First-principles data

Q: What does r2SCAN give for a (001)-oriented Ti6C2O surface (P4_2/mnm) (slab thickness = 13.7 Å)?
A: The average nearest-neighbor distance is 2.056 Å, the film thickness (nucleus to nucleus) is 12.28 Å and the shortest interatomic distance d_min is 1.935 Å.